Computed values

Calculations on ordered GeS₀.₂₅Se₀.₅Te₀.₂₅ (Cm) with DFT-r2SCAN (remark: doubtful: it includes the strain energy of another functional's geometry) yield an energy relative to the Pm order with 44% unlike pairs of 0.112 meV/atom.